{"formula": "LiY2TaO6", "sg": "P21/c", "xc": "HSE06", "net magnetic moment μ [Bohr magnetons per atom]": 0.00}
{"formula": "TlCrV3O8", "sg": "Cm", "xc": "r2SCAN+U", "remark": "the magnetic order is undecided", "net magnetic moment μ [Bohr magnetons per atom]": 0.46}
{"formula": "LuInS2", "sg": "R-3m", "xc": "r2SCAN", "net magnetic moment μ [Bohr magnetons per atom]": 0.00}
{"formula": "Co17Al15", "sg": "P4/mmm", "xc": "r2SCAN", "net magnetic moment μ [Bohr magnetons per atom]": 0.00}
{"formula": "PbBiMnO4", "sg": "P-421c", "xc": "r2SCAN+U", "net magnetic moment μ [Bohr magnetons per atom]": 0.00}
{"formula": "BaB2C8", "sg": "Cm", "xc": "HSE06", "net magnetic moment μ [Bohr magnetons per atom]": 0.00}
{"formula": "chalcopyrite magnesium germanium phosphide", "xc": "r2SCAN+rVV10", "net magnetic moment μ [Bohr magnetons per atom]": 0.00}
{"formula": "Ta4CN3", "sg": "Pm-3m", "xc": "r2SCAN", "net magnetic moment μ [Bohr magnetons per atom]": 0.00}
{"formula": "Li2Tl12TiNb6O24", "sg": "C2/m", "xc": "HSE06", "net magnetic moment μ [Bohr magnetons per atom]": 0.00}
{"formula": "Hf3Cu4Si2", "sg": "P-62m", "xc": "r2SCAN", "net magnetic moment μ [Bohr magnetons per atom]": 0.00}
{"formula": "ZnAlNOF6", "sg": "Pnma", "xc": "HSE06+D3", "net magnetic moment μ [Bohr magnetons per atom]": 0.00}
{"formula": "PtN2 (platinum pernitride)", "sg": "Pa-3", "xc": "r2SCAN", "net magnetic moment μ [Bohr magnetons per atom]": 0.00}
{"formula": "Li4Ir", "sg": "I4/m", "xc": "PBEsol", "net magnetic moment μ [Bohr magnetons per atom]": 0.00}
{"formula": "HfTaO3N", "sg": "P21", "xc": "r2SCANh", "net magnetic moment μ [Bohr magnetons per atom]": 0.00}
{"formula": "zinc-blende ruthenium carbide", "xc": "PBEsol", "net magnetic moment μ [Bohr magnetons per atom]": 0.00}
{"formula": "Ca2Cu9Au", "sg": "Pmmm", "xc": "r2SCAN", "net magnetic moment μ [Bohr magnetons per atom]": 0.00}